First-principles data

Within B3LYP-D4/C-PCM, the third transition state in the aqueous oxidation of the Ga-As bond of Ga(OH)2(H2O)-AsH2 (a cluster model of GaAs) by Br2 (3 further explicit waters, etchant at 1 mol/L, multistep oxidation; at this point: Ga-Br forms, Ga-As breaks and As-Br breaks) is found to have a Ga-As distance (bond to the leaving group) of 2.649 Å, a magnitude of the imaginary frequency of 46 cm-1, a Ga-Br distance (forming bond) of 2.712 Å and an angle between the forming bond and the bond to the leaving group of 71 degrees. O-vacancy defect in a sandwich of Ru(0001), amorphous Al2O3 and Ru(0001) (7.1 angstrom from the electrode's outer atomic plane at interface no. 1, inside non-crystalline Al2O3, bonding partners 3 Al, 10.5×10¹³ per square centimetre) was studied in r²SCAN (remark: one site in one model), where its number of Bader electrons that the electrode gains from the defect equals 1.16 and its shortest distance across the vacancy, Al-Al equals 3.32 Å. Within a collision-limit estimate on ωB97M-V//PBE0-D3(BJ), the gas-phase reaction GeMe3(NCO) → GeMe3 + NCO (remark: not checked against measurements) is found to have a log10 of an upper bound on the high-pressure rate constant in s⁻¹ (200 °C) of -30.4, a log10 of an upper bound on the high-pressure rate constant in s⁻¹ (300 °C) of -21.9 and a log10 of an upper bound on the high-pressure rate constant in s⁻¹ (400 °C) of -16.0. The reaction [C6H6N]* + Ru(dmbd)(CO)3 → [C6H6N]Ru(dmbd)(CO)2* + CO (Ru(dmbd)(CO)3 = tricarbonyl(2,3-dimethylbutadiene)ruthenium) at a full inhibitor layer of aniline (bound by aniline → C6H6N* + ½ H2; 4.5 per nm²) on bare TiN(100) (1.78 nm² cell) was studied in optB88-vdW//r²SCAN+rVV10 (remark: not checked against measurements; from a constrained structure, not a true saddle), where its transition-state energy (relative to the separated reactants) equals 4.31 eV.